{"compound": "ordered Zn0.5Hg0.5S", "space_group": "No. 156", "method": "Stillinger-Weber (force field)", "remark": "without LO-TO splitting", "highest zone-center phonon [cm-1]": 450}
{"compound": "ordered Hf0.25Zr0.75Se2", "space_group": "No. 1", "method": "PBE0@PBE", "theoretical band gap [eV]": 1.9}
{"compound": "Co5Pt2Cu", "space_group": "No. 156", "method": "LDA (VWN)", "magnetic moment [μB/atom]": 1.1}
{"compound": "NbMo3C2N2", "space_group": "No. 6", "system": "-2.4% (010) biaxial strain, out-of-plane dimension fixed", "method": "r²SCAN", "mean distance to the nearest neighbour [Å]": 2.150, "shortest distance from Nb to its first shell of neighbours [Å]": 2.168, "longest distance from Nb to its first shell of neighbours [Å]": 2.196}
{"compound": "FePt3B4", "space_group": "Cm", "method": "GGA-PBEsol", "mean distance from the Pt site to its 7 nearest neighbours [Å]": 2.381}
{"compound": "ordered HgSe0.4Te0.6", "space_group": "No. 5", "method": "LDA", "volume [Å³/atom]": 30}
{"compound": "ordered Ge0.5Si0.5O2", "space_group": "No. 14", "method": "LDA", "hole mass (harmonic mean over directions) [m_e]": 1.254}
{"compound": "Y2InGaS6", "space_group": "No. 187", "method": "GGA-PBEsol", "volume [Å³/atom]": 23}